{"formula": "hydroxylated α-Al2O3(0001) (15.3 bridging OH/nm²)", "case": "Cl atom (in Cl3MoO; bonded to Mo; accepting an H bond from O; one of 3 alike) of the adsorbed product of the step O-H* + MoOCl4 → O-MoOCl3* + HCl, adsorbate coverage of 0.73 per nm²", "xc": "r²SCAN ΔSCF on r²SCAN+rVV10 geometries", "remark": "its lab check passed, but had no case like this; the product may have lower forms", "core-level Cl 2p3/2 binding energy (from the vacuum level of the adsorbate-free surface, calibrated to one measured line) [eV]": 202.06}
{"formula": "clean (110) surface of molybdenum", "case": "Cl atom (in ClTi; bonded to Ti, and to Mo of the surface) of the adsorbed product of the step TiCl2* → TiCl* + Cl* (earlier: TiCl4 dissociates at its bond to Cl, then the fragment gives Cl to the face), adsorbate coverage of 0.89 per nm²", "xc": "PBEsol ΔSCF on r²SCAN+rVV10 geometries", "remark": "its lab check passed, but had no case like this; the product may have lower forms", "core-level Cl 2p3/2 binding energy (from the Fermi level, calibrated to one measured line) [eV]": 198.94}
{"formula": "clean Si(100)-p(2×2) with buckled dimers", "case": "Cl atom (in Cl4Ta; bonded to Ta; one of 3 alike) of reacted TaCl5 (split into Cl4Ta (on Si) and Cl (on Si)), adsorbate coverage of 0.85 per nm²", "xc": "r²SCAN ΔSCF on r²SCAN+rVV10 geometries", "remark": "its lab check passed, but had no case like this; other products may be lower; less sure, as electrons probably drifted into a level that the hole pulls down", "core-level Cl 2p3/2 binding energy (from the vacuum level of the adsorbate-free surface, calibrated to one measured line) [eV]": 204.14}
{"formula": "amorphous SiO2 with 4.1 OH groups/nm²", "case": "Cl atom (in Cl2Zr; bonded to Zr; one of 2 alike) of the adsorbed product of the step O-H* + O-ZrCl3* → (O)2ZrCl2* + HCl (earlier: ZrCl4 binds at O-H and loses Cl as HCl), adsorbate coverage of 0.69 per nm²", "xc": "r²SCAN ΔSCF on r²SCAN+rVV10 geometries", "remark": "its lab check passed, but had no case like this; one small patch, and a learned potential made the glass; the surface is metastable, as it has a lower form; the product may have lower forms", "core-level Cl 2p3/2 binding energy (from the vacuum level of the adsorbate-free surface, calibrated to one measured line) [eV]": 205.19}
{"formula": "clean (111) surface of copper", "case": "Cl atom (in ClSn; bonded to Sn, and to 2 Cu of the surface) of reacted SnCl4 (split into Cl2Sn (on Cu) and 2 × Cl (on Cu)), adsorbate coverage of 1.14 per nm²", "xc": "PBEsol ΔSCF on r²SCAN+rVV10 geometries", "remark": "its lab check passed, but had no case like this; other products may be lower", "core-level Cl 2p3/2 binding energy (from the Fermi level, calibrated to one measured line) [eV]": 198.35}
{"formula": "bare (110) face of RuAl", "case": "Cl atom (bonded to Al and 2 Ru of the surface; one of 2 alike) of reacted SOCl2 (split into OS (on Al and Ru) and 2 × Cl (on Al and Ru)), adsorbate coverage of 1.00 per nm²", "xc": "r²SCAN ΔSCF on r²SCAN+rVV10 geometries", "remark": "its lab check passed, but had no case like this; other products may be lower", "core-level Cl 2p3/2 binding energy (from the Fermi level, calibrated to one measured line) [eV]": 198.83}
{"formula": "Ru(0001), with a quarter layer of O in hcp hollows (2×2)", "case": "Cl atom (bonded to Si) of intact adsorbed SiH2Cl2, coverage 0.99 per nm²", "xc": "RPBE ΔSCF on r²SCAN+rVV10 geometries", "remark": "its lab check passed, but had no case like this; at best metastable, as a reacted form is lower; the hole is probably overscreened in this small cell; a charge-transfer final state, so the main line may lie higher", "core-level Cl 2p3/2 binding energy (from the Fermi level, calibrated to one measured line) [eV]": 200.13}
{"formula": "O-covered Ir(111) (0.25 ML, fcc sites, 2×2)", "case": "Cl atom (in CH3Cl2Si; bonded to Si, and to Ir of the surface) of reacted SiMeCl3 (split into CH3Cl2Si (on Ir and O) and Cl (on Ir)), adsorbate coverage of 0.98 per nm²", "xc": "r²SCAN ΔSCF on r²SCAN+rVV10 geometries", "remark": "its lab check passed, but had no case like this; other products may be lower", "core-level Cl 2p3/2 binding energy (from the Fermi level, calibrated to one measured line) [eV]": 199.14}
{"formula": "(-111)-oriented monoclinic HfO2 after surface hydroxylation (2.3 × 10¹⁴ terminal and 2.3 × 10¹⁴ bridging OH groups/cm²)", "case": "Cl atom (bonded to Hf of the surface; accepting an H bond from O) of reacted ZrCl4 (split into Cl3Zr (on Hf and O) and Cl (on Hf)), adsorbate coverage of 0.76 per nm²", "xc": "r²SCAN ΔSCF on r²SCAN+rVV10 geometries", "remark": "its lab check passed, but had no case like this; other products may be lower", "core-level Cl 2p3/2 binding energy (from the vacuum level of the adsorbate-free surface, calibrated to one measured line) [eV]": 202.59}